DFT results

With r²SCAN, we obtain for the (2 1 1) dihafnium nitride surface (P4<sub>2</sub>/mnm) a work function of 3.37 eV.
Calculations on the (0 0 1) Li<sub>4</sub>Pd<sub>3</sub>Ga surface (Immm) (slab: large) with learned potential, on a structure that it relaxed and DFT didn't yield a machine-learning force field (MLFF) adsorption energy ΔE<sub>ads</sub> of H at a geometry relaxed only with the MLFF of -0.48 eV, a machine-learning force field (MLFF) adsorption energy ΔE<sub>ads</sub> of S at a geometry relaxed only with the MLFF of -3.01 eV and an E<sub>ads</sub>(H) − E<sub>ads</sub>(S) from an MLIP (MLIP-relaxed structure, no DFT relaxation) of 2.53 eV.
With the study of doping limits (r²SCAN+rVV10, against HSE06's band edges), we obtain for Sm3TmO6 (Ia-3) a VBM-referenced Fermi energy at the hole-doping limit of 0.50 eV and an upper limit of the Fermi level under n-type doping, measured down from the CBM of -0.17 eV.
Calculations on Zr<sub>15</sub>SbO<sub>32</sub> (P1) with PBE0 yield an E<sub>form</sub> of -3.45 eV/atom.
With r²SCAN, we obtain for antifluorite Mg2Sn (Fm-3m) a mass per unit volume of 3.61 g/cm^3, a decomposition energy (negative if stable) of -64 meV per atom and an energy of cohesion of 2.47 eV/atom. Experimentally, it has a density of 3.6 g/cm³ (cubic, 298 K).
With r²SCAN+U, we obtain for GaV3O9 (C2/c) a volume of 15.0 Å^3/atom.
Calculations on YAg<sub>3</sub>Te<sub>3</sub> (R-3) with r²SCAN+rVV10 yield a mass per unit volume of 6.97 g/cm^3, a decomposition energy (negative if stable) of 11 meV per atom and an energy of cohesion of 3.69 eV/atom.
With r²SCAN+D4, we obtain for HfTa<sub>2</sub>Se<sub>6</sub> (C2/m) an energy of exfoliation of 17.7 meV Å⁻² and an exfoliation energy E<sub>exf</sub> (dispersion term omitted) of 5.74 meV Å⁻².
Calculations on the (116) surface of Fe7Ge (I4/mmm) with r²SCAN yield a work function of 4.53 eV.
With a learned potential (on structures that it relaxed and DFT didn't), we obtain for CaSiN (P-3m1) (ion: Cu, by: interstitial, directions: 1) a copper interstitial migration energy along the most favorable pathway (machine-learning potential) of 1.93 eV.
With r²SCAN, we obtain for the (1 0 2) Co<sub>5</sub>Ru<sub>11</sub> surface (P4/mmm) a surface energy of 2.69 J m-2.
Calculations on La<sub>2</sub>MgCu<sub>2</sub> (P4/mbm) with r²SCAN+rVV10 yield a computed energy gap of 0.00 eV.
With r²SCAN+rVV10, we obtain for Sm<sub>5</sub>Bi<sub>4</sub>Te (I4/m) a mass per unit volume of 8.85 g/cm^3, a decomposition energy (negative if stable) of 0 meV per atom and a total DOS at the Fermi energy of 0.23 per eV per atom.
Calculations on TlTiTaO<sub>5</sub> (Pnma) with HSE yield a volume of 14.7 Å^3/atom.
Calculations on Cs3BaEu4Mo8O32 (F222) with HSE yield a computed energy gap of 0.00 eV.
With r²SCAN, we obtain for cubic antiperovskite La<sub>3</sub>AlN an E<sub>form</sub> of -0.88 eV/atom.
Calculations on the (120) surface of ScGaN2 (Pna21) with r²SCAN yield a surface energy of 1.65 J m-2.
Calculations on Hg<sub>3</sub>BeS<sub>4</sub> (I-42m) with r²SCAN+rVV10 yield an E<sub>form</sub> of -0.44 eV/atom.
With r²SCAN+rVV10, we obtain for Hg2Cd3SeS4 (Cm) a mass per unit volume of 6.07 g/cm^3, a decomposition energy (negative if stable) of 25 meV per atom and an energy of cohesion of 2.59 eV/atom.
With r²SCAN, we obtain for orthorhombic UGd2Se5 (Pnma, #62) an E<sub>form</sub> of -1.91 eV/atom.
Calculations on Sr<sub>24</sub>CrHf<sub>5</sub>O<sub>36</sub> (P-3) with r²SCAN0 (remark: the magnetic order is undecided) yield a largest atomic magnetic moment of 1.73 μ_B and a magnetization of 0.02 T.
Calculations on Er<sub>2</sub>CoGe<sub>6</sub> (Cmce) with r²SCAN+rVV10 yield a shear modulus G of 71 GPa and an elastic modulus of 174 GPa.
Calculations on Sr<sub>2</sub>LaGa<sub>11</sub>O<sub>20</sub> (Cm) with r²SCAN+rVV10 yield an electron effective mass of 0.35 m_0.
With GGA-PBEsol, we obtain for Fe7Al12 (P-1) a bulk elastic modulus of 137 GPa.